Simulation summary

| compound | case | method | remark | result |
|---|---|---|---|---|
| pair of neutral W and Re atoms in vacuum | lowest state found, referenced to the free atoms | scalar-relativistic r²SCAN | not checked against measurements; lacks spin-orbit coupling, which matters here | energy relative to the separated atoms at R = 1.8 Å -1.721 eV; energy relative to the separated atoms at R = 2 Å -3.608 eV |
| pair of neutral Kr and Xe atoms in vacuum | lowest state found, referenced to the free atoms | scalar-relativistic MP2 | the same calculation in r2SCAN missed its lab check on noble gases' repulsion below 80 eV | energy relative to the separated atoms at R = 1.8 Å 21.11 eV; energy relative to the separated atoms at R = 2 Å 12.16 eV; energy relative to the separated atoms at R = 2.2 Å 6.880 eV; energy relative to the separated atoms at R = 2.4 Å 3.812 eV; energy relative to the separated atoms at R = 2.6 Å 2.059 eV; energy relative to the separated atoms at R = 2.8 Å 1.078 eV |
| pair of neutral H and Sn atoms in vacuum | lowest state found, referenced to the free atoms | scalar-relativistic Hartree-Fock | not checked against measurements | energy relative to the separated atoms at R = 0.05 Å 9350.6 eV; energy relative to the separated atoms at R = 0.07 Å 5838.1 eV; energy relative to the separated atoms at R = 0.1 Å 3391.8 eV; energy relative to the separated atoms at R = 0.125 Å 2344.1 eV; energy relative to the separated atoms at R = 0.15 Å 1707.3 eV; energy relative to the separated atoms at R = 0.2 Å 1015.7 eV |
| pair of neutral V and Cd atoms in vacuum | lowest state found, referenced to the free atoms | scalar-relativistic LDA | not checked against measurements | energy relative to the separated atoms at R = 0.6 Å 1015.5 eV; energy relative to the separated atoms at R = 0.7 Å 570.7 eV; energy relative to the separated atoms at R = 0.8 Å 338.5 eV; energy relative to the separated atoms at R = 0.9 Å 210.9 eV; energy relative to the separated atoms at R = 1 Å 135.9 eV; energy relative to the separated atoms at R = 1.1 Å 89.28 eV |
| pair of neutral Y and Pt atoms in vacuum | lowest state found, referenced to the free atoms | scalar-relativistic ωB97M-V | not checked against measurements; lacks spin-orbit coupling, which matters here | energy relative to the separated atoms at R = 1.1 Å 145.9 eV; energy relative to the separated atoms at R = 1.2 Å 89.81 eV; energy relative to the separated atoms at R = 1.3 Å 54.85 eV; energy relative to the separated atoms at R = 1.4 Å 32.69 eV; energy relative to the separated atoms at R = 1.5 Å 18.56 eV; energy relative to the separated atoms at R = 1.6 Å 9.592 eV |
| pair of neutral Ne and V atoms in vacuum | lowest state found, referenced to the free atoms | scalar-relativistic Hartree-Fock | not checked against measurements | energy relative to the separated atoms at R = 0.125 Å 11310.8 eV; energy relative to the separated atoms at R = 0.15 Å 8226.1 eV; energy relative to the separated atoms at R = 0.2 Å 4712.8 eV; energy relative to the separated atoms at R = 0.25 Å 2936.0 eV; energy relative to the separated atoms at R = 0.3 Å 1966.8 eV; energy relative to the separated atoms at R = 0.35 Å 1393.1 eV |
| pair of neutral Mo and In atoms in vacuum | lowest state found, referenced to the free atoms | scalar-relativistic r²SCAN | not checked against measurements | energy relative to the separated atoms at R = 0.8 Å 586.3 eV; energy relative to the separated atoms at R = 0.9 Å 358.0 eV; energy relative to the separated atoms at R = 1 Å 228.2 eV; energy relative to the separated atoms at R = 1.1 Å 150.3 eV; energy relative to the separated atoms at R = 1.2 Å 101.0 eV; energy relative to the separated atoms at R = 1.3 Å 68.30 eV |
| pair of neutral Si and Sc atoms in vacuum | lowest state found, referenced to the free atoms | scalar-relativistic MP2 | not checked against measurements | energy relative to the separated atoms at R = 0.45 Å 909.0 eV; energy relative to the separated atoms at R = 0.5 Å 675.4 eV; energy relative to the separated atoms at R = 0.6 Å 403.5 eV; energy relative to the separated atoms at R = 0.7 Å 263.1 eV; energy relative to the separated atoms at R = 0.8 Å 178.9 eV; energy relative to the separated atoms at R = 0.9 Å 118.3 eV |
| pair of neutral C and Se atoms in vacuum | lowest state found, referenced to the free atoms | scalar-relativistic CCSD(T) | not checked against measurements | energy relative to the separated atoms at R = 0.9 Å 56.77 eV; energy relative to the separated atoms at R = 1 Å 31.87 eV; energy relative to the separated atoms at R = 1.1 Å 15.90 eV; energy relative to the separated atoms at R = 1.2 Å 5.972 eV; energy relative to the separated atoms at R = 1.3 Å 0.016 eV; energy relative to the separated atoms at R = 1.4 Å -3.384 eV |
| pair of neutral Ru and Sn atoms in vacuum | lowest state found, referenced to the free atoms | scalar-relativistic ωB97M-V | not checked against measurements | energy relative to the separated atoms at R = 0.35 Å 8562.7 eV; energy relative to the separated atoms at R = 0.4 Å 5884.1 eV; energy relative to the separated atoms at R = 0.45 Å 4229.9 eV; energy relative to the separated atoms at R = 0.5 Å 3140.9 eV; energy relative to the separated atoms at R = 0.6 Å 1797.7 eV; energy relative to the separated atoms at R = 0.7 Å 1029.0 eV |
| pair of neutral Be and Ba atoms in vacuum | lowest state found, referenced to the free atoms | scalar-relativistic ωB97M-V | not checked against measurements | energy relative to the separated atoms at R = 0.4 Å 910.0 eV; energy relative to the separated atoms at R = 0.45 Å 680.6 eV; energy relative to the separated atoms at R = 0.5 Å 517.3 eV; energy relative to the separated atoms at R = 0.6 Å 308.1 eV; energy relative to the separated atoms at R = 0.7 Å 191.5 eV; energy relative to the separated atoms at R = 0.8 Å 125.5 eV |
| pair of neutral Mn and Ga atoms in vacuum | lowest state found, referenced to the free atoms | scalar-relativistic Hartree-Fock | not checked against measurements | energy relative to the separated atoms at R = 0.25 Å 8263.6 eV; energy relative to the separated atoms at R = 0.3 Å 5361.4 eV; energy relative to the separated atoms at R = 0.35 Å 3680.0 eV; energy relative to the separated atoms at R = 0.4 Å 2555.2 eV; energy relative to the separated atoms at R = 0.45 Å 1756.4 eV; energy relative to the separated atoms at R = 0.5 Å 1237.6 eV |